Computed values

Si0.5Ge0.5(100)-(2×1) with one H per dimer atom, etch step (*Ge)2(*SiH)GeF + HF(g) → (*Ge)(*SiH)GeF2 + *GeH (HF breaking the Ge-Ge back bond), in-plane supercell area: 1.22 nm2
functional: transition-state theory on ωB97M-V//r2SCAN+rVV10
remark: r2SCAN+rVV10 missed its lab check on barriers; one random arrangement of the alloy
base-10 logarithm of the forward rate per unoccupied site in s⁻¹, from the gas at 1 Torr, 25 °C: -19.3
base-10 logarithm of the forward rate per unoccupied site in s⁻¹, from the gas at 1 Torr, 250 °C: -9.8
base-10 logarithm of the forward rate per unoccupied site in s⁻¹, from the gas at 1 Torr, 600 °C: -4.6
log10(k/s⁻¹) from the adsorbed state at 25 °C: -17.9
log10(k/s⁻¹) from the adsorbed state at 250 °C: -4.9
log10(k/s⁻¹) from the adsorbed state at 600 °C: 2.1

gaseous PdO(OH), name: hydroxooxopalladium
functional: ωB97M-V//ωB97X-D3(BJ)
remark: not checked against measurements; spin-contaminated
vertical ionization energy: 10.07 eV
first adiabatic ionization energy: 9.96 eV

YAl3N4 (Cm), interstitial Ni atom (Ni_i), ordered alloy
functional: DD-RSH-CAM
remark: a lower state may be missing; a further charge may be stable; this method missed its lab check
highest stable defect charge state: 2 e
lower end of the stable charge-state range: 0.00 e

atomic oxygen adsorbed on the Ge(100)-(2×1) surface with one SH and one H per dimer, all SH groups on the same side of the dimer row, 0.78/nm² coverage
functional: r2SCAN+rVV10
remark: not checked against measurements; a bond of the surface opens
E_ads (negative for stable adsorption): -5.42 eV
adsorption energy E_ads, with ½ E(O2) as the adsorbate reference: -2.59 eV